Compound, Case, Theory, Remark, Harmonic wavenumber of the lowest mode in the band [1/cm], max. harmonic freq. in the band [1/cm]
"hydroxylated α-cristobalite SiO2(101) (single silanols, 4.9 OH/nm²)", "band of the Si-O stretch of OH bonded to Si (2 modes per cell) at the reacting site before the step O-Ru(C5H5)* + H2O + H2O → O-Ru(OH)* + CpH + H2O (earlier: RuCp2 binds at O-H and loses Cp as CpH), 1.6 nm² supercell", r2SCAN+rVV10, such values missed their lab check in r2SCAN+rVV10, 910, 927